[r2SCAN] Si in #227, Bi dopant on the Si lattice site at the positive (interstitial) Frank partial, Burgers vector 1/3⟨111⟩, line along ⟨110⟩, fault plane (111), core structure: 5/7 ring, with every atom fourfold, one defect per 15.4 Å of line (remark: this method missed its lab check): binding energy to the dislocation in charge state +1 (positive = attractive) = 0.78 eV